rhombohedral HgMg3S5Zn (R3m, No. 160), +1.5% (11-20) biaxial strain; HSE06; computed smallest direct gap 2.139 eV; energy relative to the unstrained cell 3.134 meV/atom; mean in-plane stress, positive in tension 1.528 GPa